DFT results

gas-phase reaction InCl(OiPr)2 → InCl(OiPr) + OiPr | ωB97M(2)//PBE0-D3(BJ) (remark: not checked against measurements) | bond-breaking enthalpy at 298 K: 305.0 kJ/mol
gas-phase reaction SnCl(OiPr)3 → SnCl(OiPr)2 + OiPr | ωB97M-V//PBE0-D3(BJ) (remark: not checked against measurements) | bond-breaking enthalpy at 298 K: 320.2 kJ/mol | ΔG_rxn at 298 K and 1 bar: 257 kJ/mol | ΔG_rxn at 500 K and 1 bar: 212 kJ/mol | ΔG_rxn at 700 K and 1 bar: 167 kJ/mol